* gas-phase abstraction Ru(cymene)(chd) + CH3 → Ru(cyclo[CH2CHCHCHCHCH])(cymene) + CH4, chd: 1,3-cyclohexadiene, cymene: p-cymene: transition-state theory with Eckart tunneling on ωB97M-V//ωB97X-D3(BJ) (remark: not checked against measurements) log₁₀ of the second-order rate constant (cm³ molecule⁻¹ s⁻¹) in the infinite-pressure limit at 100 °C -17.8, log₁₀ of the second-order rate constant (cm³ molecule⁻¹ s⁻¹) in the infinite-pressure limit at 200 °C -17.0, log₁₀ of the second-order rate constant (cm³ molecule⁻¹ s⁻¹) in the infinite-pressure limit at 300 °C -16.3, log₁₀ of the second-order rate constant (cm³ molecule⁻¹ s⁻¹) in the infinite-pressure limit at 400 °C -15.9
* gas-phase ligand exchange between GeH3Cl and AlH3 to form GeH4 and AlH2Cl: transition-state theory with Eckart tunneling on CCSD(T)//ωB97X-D3(BJ) (remark: not checked against measurements; overstated, as the saddle lies below the reactants; its basis overbinds saddles with such heavy atoms, so the barrier is probably too low) log₁₀ of the second-order rate constant (cm³ molecule⁻¹ s⁻¹) in the infinite-pressure limit at 100 °C -13.3, log₁₀ of the second-order rate constant (cm³ molecule⁻¹ s⁻¹) in the infinite-pressure limit at 200 °C -13.2, log₁₀ of the second-order rate constant (cm³ molecule⁻¹ s⁻¹) in the infinite-pressure limit at 300 °C -13.1, log₁₀ of the second-order rate constant (cm³ molecule⁻¹ s⁻¹) in the infinite-pressure limit at 400 °C -13.0
* gas-phase ligand exchange SiH2I2 + Al(N(CH3)2)3 → SiH2IN(CH3)2 + Al(N(CH3)2)2I: transition-state theory with Eckart tunneling on PBE0-D3(BJ)//ωB97X-D3(BJ) (remark: not checked against measurements; overstated, as the saddle lies below the reactants) log₁₀ of the second-order rate constant (cm³ molecule⁻¹ s⁻¹) in the infinite-pressure limit at 100 °C -14.6, log₁₀ of the second-order rate constant (cm³ molecule⁻¹ s⁻¹) in the infinite-pressure limit at 200 °C -14.9, log₁₀ of the second-order rate constant (cm³ molecule⁻¹ s⁻¹) in the infinite-pressure limit at 300 °C -15.0, log₁₀ of the second-order rate constant (cm³ molecule⁻¹ s⁻¹) in the infinite-pressure limit at 400 °C -15.1
* gas-phase protolysis SiH(N(CH3)2)3 + PH3 → CH3N(CH3)SiH(PH2)N(CH3)CH3 + HN(CH3)2: transition-state theory with Eckart tunneling on PW6B95-D3(BJ)//ωB97X-D3(BJ) (remark: the same calculation in ωB97M-V missed its lab check on rates) log₁₀ of the second-order rate constant (cm³ molecule⁻¹ s⁻¹) in the infinite-pressure limit at 100 °C -33.6, log₁₀ of the second-order rate constant (cm³ molecule⁻¹ s⁻¹) in the infinite-pressure limit at 200 °C -29.4, log₁₀ of the second-order rate constant (cm³ molecule⁻¹ s⁻¹) in the infinite-pressure limit at 300 °C -26.6, log₁₀ of the second-order rate constant (cm³ molecule⁻¹ s⁻¹) in the infinite-pressure limit at 400 °C -24.6
* gas-phase reaction Si(CH3)3(N(CH3)2) + CH3SH → Si(CH3)3(SCH3) + HN(CH3)2: transition-state theory with Eckart tunneling on r2SCAN-D4//ωB97X-D3(BJ) (remark: the same calculation in ωB97M-V missed its lab check on rates; part of the path wasn't followed, so the barrier may be higher) log₁₀ of the second-order rate constant (cm³ molecule⁻¹ s⁻¹) in the infinite-pressure limit at 100 °C -26.8, log₁₀ of the second-order rate constant (cm³ molecule⁻¹ s⁻¹) in the infinite-pressure limit at 200 °C -24.5, log₁₀ of the second-order rate constant (cm³ molecule⁻¹ s⁻¹) in the infinite-pressure limit at 300 °C -22.9, log₁₀ of the second-order rate constant (cm³ molecule⁻¹ s⁻¹) in the infinite-pressure limit at 400 °C -21.8
* gas-phase reaction TaH2I3 + H2 → TaH3I2 + HI: transition-state theory with Eckart tunneling on CCSD(T)//ωB97X-D3(BJ) (remark: the same calculation in ωB97M-V missed its lab check on rates; its basis overbinds saddles with such heavy atoms, so the barrier is probably too low) log₁₀ of the second-order rate constant (cm³ molecule⁻¹ s⁻¹) in the infinite-pressure limit at 100 °C -30.5, log₁₀ of the second-order rate constant (cm³ molecule⁻¹ s⁻¹) in the infinite-pressure limit at 200 °C -26.4, log₁₀ of the second-order rate constant (cm³ molecule⁻¹ s⁻¹) in the infinite-pressure limit at 300 °C -23.8, log₁₀ of the second-order rate constant (cm³ molecule⁻¹ s⁻¹) in the infinite-pressure limit at 400 °C -21.9
* reaction SnCl2(g) + SiH2Cl2(g) → Sn(SiHCl2)Cl(g) + HCl(g): transition-state theory with Eckart tunneling on r2SCAN-D4//ωB97X-D3(BJ) (remark: not checked against measurements) log₁₀ of the second-order rate constant (cm³ molecule⁻¹ s⁻¹) in the infinite-pressure limit at 100 °C -30.7, log₁₀ of the second-order rate constant (cm³ molecule⁻¹ s⁻¹) in the infinite-pressure limit at 200 °C -27.2, log₁₀ of the second-order rate constant (cm³ molecule⁻¹ s⁻¹) in the infinite-pressure limit at 300 °C -25.0, log₁₀ of the second-order rate constant (cm³ molecule⁻¹ s⁻¹) in the infinite-pressure limit at 400 °C -23.3
* gas-phase ligand exchange between WH(O)2Cl and SiH4 to form WH2(O)2 and SiH3Cl: transition-state theory with Eckart tunneling on r2SCAN-D4//ωB97X-D3(BJ) (remark: not checked against measurements) log₁₀ of the second-order rate constant (cm³ molecule⁻¹ s⁻¹) in the infinite-pressure limit at 100 °C -27.4, log₁₀ of the second-order rate constant (cm³ molecule⁻¹ s⁻¹) in the infinite-pressure limit at 200 °C -24.4, log₁₀ of the second-order rate constant (cm³ molecule⁻¹ s⁻¹) in the infinite-pressure limit at 300 °C -22.5, log₁₀ of the second-order rate constant (cm³ molecule⁻¹ s⁻¹) in the infinite-pressure limit at 400 °C -21.1
* the gas-phase oxidative addition Ru(acac)2(CO) + CH3CH2I → Ru(C2H5)(acac)2I(CO), acac: acetylacetonate: transition-state theory with Eckart tunneling on PBE0-D3(BJ)//ωB97X-D3(BJ) (remark: the same calculation in ωB97M-V missed its lab check on rates; part of the path wasn't followed, so the barrier may be higher; may be far slower at low pressure; backside and radical paths weren't searched) log₁₀ of the second-order rate constant (cm³ molecule⁻¹ s⁻¹) in the infinite-pressure limit at 100 °C -28.5, log₁₀ of the second-order rate constant (cm³ molecule⁻¹ s⁻¹) in the infinite-pressure limit at 200 °C -25.7, log₁₀ of the second-order rate constant (cm³ molecule⁻¹ s⁻¹) in the infinite-pressure limit at 300 °C -23.9, log₁₀ of the second-order rate constant (cm³ molecule⁻¹ s⁻¹) in the infinite-pressure limit at 400 °C -22.6
* SiHI2 + HBr abstraction channel of the gas-phase Br + SiH2I2 reaction: transition-state theory with Eckart tunneling on ωB97M-V//ωB97X-D3(BJ) (remark: overstated, as the saddle lies below the reactants) log₁₀ of the second-order rate constant (cm³ molecule⁻¹ s⁻¹) in the infinite-pressure limit at 100 °C -11.8, log₁₀ of the second-order rate constant (cm³ molecule⁻¹ s⁻¹) in the infinite-pressure limit at 200 °C -11.7, log₁₀ of the second-order rate constant (cm³ molecule⁻¹ s⁻¹) in the infinite-pressure limit at 300 °C -11.6, log₁₀ of the second-order rate constant (cm³ molecule⁻¹ s⁻¹) in the infinite-pressure limit at 400 °C -11.5
* gas-phase protolysis SiH(N(CH3)2)3 + CH3SH → Si(N(CH3)2)3(SCH3) + H2: transition-state theory with Eckart tunneling on r2SCAN-D4//ωB97X-D3(BJ) (remark: the same calculation in ωB97M-V missed its lab check on rates) log₁₀ of the second-order rate constant (cm³ molecule⁻¹ s⁻¹) in the infinite-pressure limit at 100 °C -36.9, log₁₀ of the second-order rate constant (cm³ molecule⁻¹ s⁻¹) in the infinite-pressure limit at 200 °C -32.3, log₁₀ of the second-order rate constant (cm³ molecule⁻¹ s⁻¹) in the infinite-pressure limit at 300 °C -29.3, log₁₀ of the second-order rate constant (cm³ molecule⁻¹ s⁻¹) in the infinite-pressure limit at 400 °C -27.1
* gas-phase reaction PtF6 + H2O2 → Pt(OOH)F5 + HF: transition-state theory with Eckart tunneling on r2SCAN-D4//ωB97X-D3(BJ) (remark: the same calculation in ωB97M-V missed its lab check on rates; in ωB97M-V at 300 °C it's limited by collisions, so only an upper bound; overstated, as the saddle lies below the reactants; strong spin-orbit coupling is left out) log₁₀ of the second-order rate constant (cm³ molecule⁻¹ s⁻¹) in the infinite-pressure limit at 100 °C -9.4, log₁₀ of the second-order rate constant (cm³ molecule⁻¹ s⁻¹) in the infinite-pressure limit at 200 °C -9.3, log₁₀ of the second-order rate constant (cm³ molecule⁻¹ s⁻¹) in the infinite-pressure limit at 300 °C -9.3, log₁₀ of the second-order rate constant (cm³ molecule⁻¹ s⁻¹) in the infinite-pressure limit at 400 °C -9.3
* gas-phase reaction Ta(CH3)3(NH2)Cl + NH3 → Ta(CH3)3(NH2)2 + HCl: transition-state theory with Eckart tunneling on PBE0-D3(BJ)//ωB97X-D3(BJ) (remark: the same calculation in ωB97M-V missed its lab check on rates; a lower saddle may exist) log₁₀ of the second-order rate constant (cm³ molecule⁻¹ s⁻¹) in the infinite-pressure limit at 100 °C -23.2, log₁₀ of the second-order rate constant (cm³ molecule⁻¹ s⁻¹) in the infinite-pressure limit at 200 °C -20.6, log₁₀ of the second-order rate constant (cm³ molecule⁻¹ s⁻¹) in the infinite-pressure limit at 300 °C -19.1, log₁₀ of the second-order rate constant (cm³ molecule⁻¹ s⁻¹) in the infinite-pressure limit at 400 °C -18.2
* gas-phase oxidative addition Ir(hfac)(CO)2 + Si2H6 → Ir(SiH3)2(hfac)(CO)2, hfac: hexafluoroacetylacetonate: transition-state theory with Eckart tunneling on r2SCAN-D4//ωB97X-D3(BJ) (remark: the same calculation in ωB97M-V missed its lab check on rates; may be far slower at low pressure) log₁₀ of the second-order rate constant (cm³ molecule⁻¹ s⁻¹) in the infinite-pressure limit at 100 °C -25.2, log₁₀ of the second-order rate constant (cm³ molecule⁻¹ s⁻¹) in the infinite-pressure limit at 200 °C -23.0, log₁₀ of the second-order rate constant (cm³ molecule⁻¹ s⁻¹) in the infinite-pressure limit at 300 °C -21.6, log₁₀ of the second-order rate constant (cm³ molecule⁻¹ s⁻¹) in the infinite-pressure limit at 400 °C -20.6
* gas-phase reaction between Zn(C2H5)2 and CH3 yielding Zn(C2H4)(C2H5) and CH4 by abstraction: transition-state theory with Eckart tunneling on ωB97M-V//ωB97X-D3(BJ) log₁₀ of the second-order rate constant (cm³ molecule⁻¹ s⁻¹) in the infinite-pressure limit at 100 °C -18.1, log₁₀ of the second-order rate constant (cm³ molecule⁻¹ s⁻¹) in the infinite-pressure limit at 200 °C -17.1, log₁₀ of the second-order rate constant (cm³ molecule⁻¹ s⁻¹) in the infinite-pressure limit at 300 °C -16.4, log₁₀ of the second-order rate constant (cm³ molecule⁻¹ s⁻¹) in the infinite-pressure limit at 400 °C -15.8
* vapor-phase conversion of MoBr4 and N2O to MoOBr4 and N2 via oxygen transfer: transition-state theory with Eckart tunneling on ωB97M-V//ωB97X-D3(BJ) (remark: this method missed its lab check on rates; spin-contaminated; needs a change of spin, so may be far slower; a path in another spin may be far faster; a far lower saddle may exist) singlet-channel log₁₀[k_∞(100 °C)/(cm³ molecule⁻¹ s⁻¹)] -34.3, singlet-channel log₁₀[k_∞(200 °C)/(cm³ molecule⁻¹ s⁻¹)] -29.9, singlet-channel log₁₀[k_∞(300 °C)/(cm³ molecule⁻¹ s⁻¹)] -26.9, singlet-channel log₁₀[k_∞(400 °C)/(cm³ molecule⁻¹ s⁻¹)] -24.8
* gas-phase reaction CpTa(CO)4 + HCOOH → Ta(HCOO)(CO)4 + C5H6: transition-state theory with Eckart tunneling on PBE0-D3(BJ)//ωB97X-D3(BJ) (remark: the same calculation in ωB97M-V missed its lab check on rates) log₁₀ of the second-order rate constant (cm³ molecule⁻¹ s⁻¹) in the infinite-pressure limit at 100 °C -33.9, log₁₀ of the second-order rate constant (cm³ molecule⁻¹ s⁻¹) in the infinite-pressure limit at 200 °C -30.0, log₁₀ of the second-order rate constant (cm³ molecule⁻¹ s⁻¹) in the infinite-pressure limit at 300 °C -27.4, log₁₀ of the second-order rate constant (cm³ molecule⁻¹ s⁻¹) in the infinite-pressure limit at 400 °C -25.5
* gas-phase ligand exchange between WH2F4 and AlH3 to form WH3F3 and AlH2F: transition-state theory with Eckart tunneling on ωB97M-V//ωB97X-D3(BJ) (remark: not checked against measurements; in ωB97M-V at 300 °C it's limited by collisions, so only an upper bound; part of the path wasn't followed, so the barrier may be higher; overstated, as the saddle lies below the reactants; the pair may be trapped as a complex) log₁₀ of the second-order rate constant (cm³ molecule⁻¹ s⁻¹) in the infinite-pressure limit at 100 °C -9.4, log₁₀ of the second-order rate constant (cm³ molecule⁻¹ s⁻¹) in the infinite-pressure limit at 200 °C -9.3, log₁₀ of the second-order rate constant (cm³ molecule⁻¹ s⁻¹) in the infinite-pressure limit at 300 °C -9.4, log₁₀ of the second-order rate constant (cm³ molecule⁻¹ s⁻¹) in the infinite-pressure limit at 400 °C -9.7
* the gas-phase insertion Si(CH3)4 + GeH2 → CH3GeH2Si(CH3)2CH3: transition-state theory with Eckart tunneling on CCSD(T)//ωB97X-D3(BJ) (remark: the same calculation in ωB97M-V missed its lab check on rates; may be far slower at low pressure; its basis overbinds saddles with such heavy atoms, so the barrier is probably too low) log₁₀ of the second-order rate constant (cm³ molecule⁻¹ s⁻¹) in the infinite-pressure limit at 100 °C -23.3, log₁₀ of the second-order rate constant (cm³ molecule⁻¹ s⁻¹) in the infinite-pressure limit at 200 °C -21.3, log₁₀ of the second-order rate constant (cm³ molecule⁻¹ s⁻¹) in the infinite-pressure limit at 300 °C -20.0, log₁₀ of the second-order rate constant (cm³ molecule⁻¹ s⁻¹) in the infinite-pressure limit at 400 °C -19.0
* gas-phase ligand exchange between SiBr4 and GeH4 to form SiHBr3 and GeH3Br: transition-state theory with Eckart tunneling on ωB97M-V//ωB97X-D3(BJ) (remark: not checked against measurements) log₁₀ of the second-order rate constant (cm³ molecule⁻¹ s⁻¹) in the infinite-pressure limit at 100 °C -40.4, log₁₀ of the second-order rate constant (cm³ molecule⁻¹ s⁻¹) in the infinite-pressure limit at 200 °C -34.6, log₁₀ of the second-order rate constant (cm³ molecule⁻¹ s⁻¹) in the infinite-pressure limit at 300 °C -30.8, log₁₀ of the second-order rate constant (cm³ molecule⁻¹ s⁻¹) in the infinite-pressure limit at 400 °C -28.1
* the gas-phase ligand exchange Ta((CH3)3CN)(N(CH3)2)3 + BH3 → TaH((CH3)3CN)(N(CH3)2)2 + BH2N(CH3)2: transition-state theory with Eckart tunneling on ωB97M-V//ωB97X-D3(BJ) (remark: not checked against measurements; in ωB97M-V at 300 °C it's limited by collisions, so only an upper bound; overstated, as the saddle lies below the reactants) log₁₀ of the second-order rate constant (cm³ molecule⁻¹ s⁻¹) in the infinite-pressure limit at 100 °C -9.2, log₁₀ of the second-order rate constant (cm³ molecule⁻¹ s⁻¹) in the infinite-pressure limit at 200 °C -9.2, log₁₀ of the second-order rate constant (cm³ molecule⁻¹ s⁻¹) in the infinite-pressure limit at 300 °C -9.1, log₁₀ of the second-order rate constant (cm³ molecule⁻¹ s⁻¹) in the infinite-pressure limit at 400 °C -9.1
* reaction CoCl2(g) + SiHCl3(g) → Co(SiCl3)Cl(g) + HCl(g): transition-state theory with Eckart tunneling on CCSD(T)//ωB97X-D3(BJ) (remark: not checked against measurements; its basis overbinds saddles with such heavy atoms, so the barrier is probably too low) log₁₀ of the second-order rate constant (cm³ molecule⁻¹ s⁻¹) in the infinite-pressure limit at 100 °C -31.9, log₁₀ of the second-order rate constant (cm³ molecule⁻¹ s⁻¹) in the infinite-pressure limit at 200 °C -27.9, log₁₀ of the second-order rate constant (cm³ molecule⁻¹ s⁻¹) in the infinite-pressure limit at 300 °C -25.3, log₁₀ of the second-order rate constant (cm³ molecule⁻¹ s⁻¹) in the infinite-pressure limit at 400 °C -23.4
* reaction Pt(CH3)2(CO)2(g) + Si2H6(g) → Pt(SiH3)(CH3)(CO)2(g) + SiH3CH3(g): transition-state theory with Eckart tunneling on ωB97M-V//ωB97X-D3(BJ) (remark: not checked against measurements; a far lower saddle may exist) log₁₀ of the second-order rate constant (cm³ molecule⁻¹ s⁻¹) in the infinite-pressure limit at 100 °C -27.6, log₁₀ of the second-order rate constant (cm³ molecule⁻¹ s⁻¹) in the infinite-pressure limit at 200 °C -25.0, log₁₀ of the second-order rate constant (cm³ molecule⁻¹ s⁻¹) in the infinite-pressure limit at 300 °C -23.3, log₁₀ of the second-order rate constant (cm³ molecule⁻¹ s⁻¹) in the infinite-pressure limit at 400 °C -22.1
* gas-phase oxidative addition Pt(acac)2 + CH3CH2I → Pt(C2H5)(acac)2I, acac: acetylacetonate: transition-state theory with Eckart tunneling on ωB97M-V//ωB97X-D3(BJ) (remark: this method missed its lab check on rates; may be far slower at low pressure; backside and radical paths weren't searched) log₁₀ of the second-order rate constant (cm³ molecule⁻¹ s⁻¹) in the infinite-pressure limit at 100 °C -39.0, log₁₀ of the second-order rate constant (cm³ molecule⁻¹ s⁻¹) in the infinite-pressure limit at 200 °C -33.8, log₁₀ of the second-order rate constant (cm³ molecule⁻¹ s⁻¹) in the infinite-pressure limit at 300 °C -30.4, log₁₀ of the second-order rate constant (cm³ molecule⁻¹ s⁻¹) in the infinite-pressure limit at 400 °C -28.0
* gas-phase ligand exchange between WH2(CH3)4 and SiH4 to form WH3(CH3)3 and SiH3CH3: transition-state theory with Eckart tunneling on PBE0-D3(BJ)//ωB97X-D3(BJ) (remark: not checked against measurements; part of the path wasn't followed, so the barrier may be higher) log₁₀ of the second-order rate constant (cm³ molecule⁻¹ s⁻¹) in the infinite-pressure limit at 100 °C -20.2, log₁₀ of the second-order rate constant (cm³ molecule⁻¹ s⁻¹) in the infinite-pressure limit at 200 °C -19.0, log₁₀ of the second-order rate constant (cm³ molecule⁻¹ s⁻¹) in the infinite-pressure limit at 300 °C -18.2, log₁₀ of the second-order rate constant (cm³ molecule⁻¹ s⁻¹) in the infinite-pressure limit at 400 °C -17.7
* gas-phase oxidative addition of H2O to Pt(CH3)2(CO) to form PtH(CH3)2(OH)(CO): transition-state theory with Eckart tunneling on r2SCAN-D4//ωB97X-D3(BJ) (remark: the same calculation in ωB97M-V missed its lab check on rates; may be far slower at low pressure) log₁₀ of the second-order rate constant (cm³ molecule⁻¹ s⁻¹) in the infinite-pressure limit at 100 °C -26.0, log₁₀ of the second-order rate constant (cm³ molecule⁻¹ s⁻¹) in the infinite-pressure limit at 200 °C -23.3, log₁₀ of the second-order rate constant (cm³ molecule⁻¹ s⁻¹) in the infinite-pressure limit at 300 °C -21.6, log₁₀ of the second-order rate constant (cm³ molecule⁻¹ s⁻¹) in the infinite-pressure limit at 400 °C -20.3
* gas-phase reaction SiH2I2 + CH3CH2OH → SiH2IOCH2CH3 + HI: transition-state theory with Eckart tunneling on CCSD(T)//ωB97X-D3(BJ) (remark: the same calculation in ωB97M-V missed its lab check on rates; its basis overbinds saddles with such heavy atoms, so the barrier is probably too low) log₁₀ of the second-order rate constant (cm³ molecule⁻¹ s⁻¹) in the infinite-pressure limit at 100 °C -18.5, log₁₀ of the second-order rate constant (cm³ molecule⁻¹ s⁻¹) in the infinite-pressure limit at 200 °C -17.8, log₁₀ of the second-order rate constant (cm³ molecule⁻¹ s⁻¹) in the infinite-pressure limit at 300 °C -17.3, log₁₀ of the second-order rate constant (cm³ molecule⁻¹ s⁻¹) in the infinite-pressure limit at 400 °C -16.9
* the gas-phase ligand exchange SiH(CH3)3 + SiH3N(CH3)2 → SiH(CH3)2(N(CH3)2) + SiH3CH3: transition-state theory with Eckart tunneling on r2SCAN-D4//ωB97X-D3(BJ) (remark: not checked against measurements) log₁₀ of the second-order rate constant (cm³ molecule⁻¹ s⁻¹) in the infinite-pressure limit at 100 °C -43.2, log₁₀ of the second-order rate constant (cm³ molecule⁻¹ s⁻¹) in the infinite-pressure limit at 200 °C -37.5, log₁₀ of the second-order rate constant (cm³ molecule⁻¹ s⁻¹) in the infinite-pressure limit at 300 °C -33.8, log₁₀ of the second-order rate constant (cm³ molecule⁻¹ s⁻¹) in the infinite-pressure limit at 400 °C -31.2
* the gas-phase protolysis MoCl2F3 + HF → MoClF4 + HCl: transition-state theory with Eckart tunneling on r2SCAN-D4//ωB97X-D3(BJ) (remark: the same calculation in ωB97M-V missed its lab check on rates) log₁₀ of the second-order rate constant (cm³ molecule⁻¹ s⁻¹) in the infinite-pressure limit at 100 °C -11.5, log₁₀ of the second-order rate constant (cm³ molecule⁻¹ s⁻¹) in the infinite-pressure limit at 200 °C -11.9, log₁₀ of the second-order rate constant (cm³ molecule⁻¹ s⁻¹) in the infinite-pressure limit at 300 °C -12.2, log₁₀ of the second-order rate constant (cm³ molecule⁻¹ s⁻¹) in the infinite-pressure limit at 400 °C -12.3
* gas-phase ligand exchange Nb(N(CH3)2)5 + Si2H6 → NbH(N(CH3)2)4 + CH3N(CH3)SiH2SiH3: transition-state theory with Eckart tunneling on PW6B95-D3(BJ)//ωB97X-D3(BJ) (remark: not checked against measurements) log₁₀ of the second-order rate constant (cm³ molecule⁻¹ s⁻¹) in the infinite-pressure limit at 100 °C -22.1, log₁₀ of the second-order rate constant (cm³ molecule⁻¹ s⁻¹) in the infinite-pressure limit at 200 °C -20.9, log₁₀ of the second-order rate constant (cm³ molecule⁻¹ s⁻¹) in the infinite-pressure limit at 300 °C -20.1, log₁₀ of the second-order rate constant (cm³ molecule⁻¹ s⁻¹) in the infinite-pressure limit at 400 °C -19.5
* gas-phase reaction between SiH2I2 and NH2 yielding SiHI2 and NH3 by abstraction: transition-state theory with Eckart tunneling on r2SCAN-D4//ωB97X-D3(BJ) log₁₀ of the second-order rate constant (cm³ molecule⁻¹ s⁻¹) in the infinite-pressure limit at 100 °C -11.9, log₁₀ of the second-order rate constant (cm³ molecule⁻¹ s⁻¹) in the infinite-pressure limit at 200 °C -12.0, log₁₀ of the second-order rate constant (cm³ molecule⁻¹ s⁻¹) in the infinite-pressure limit at 300 °C -12.1, log₁₀ of the second-order rate constant (cm³ molecule⁻¹ s⁻¹) in the infinite-pressure limit at 400 °C -12.2
* gas-phase abstraction step Co(TMEDA)Cl2 + NH2 → Co(CH3N(CH2)CH2CH2N(CH3)CH3)Cl2 + NH3, tmeda: tetramethylethylenediamine: transition-state theory with Eckart tunneling on PBE0-D3(BJ)//ωB97X-D3(BJ) (remark: not checked against measurements) log₁₀ of the second-order rate constant (cm³ molecule⁻¹ s⁻¹) in the infinite-pressure limit at 100 °C -22.1, log₁₀ of the second-order rate constant (cm³ molecule⁻¹ s⁻¹) in the infinite-pressure limit at 200 °C -21.0, log₁₀ of the second-order rate constant (cm³ molecule⁻¹ s⁻¹) in the infinite-pressure limit at 300 °C -20.0, log₁₀ of the second-order rate constant (cm³ molecule⁻¹ s⁻¹) in the infinite-pressure limit at 400 °C -19.3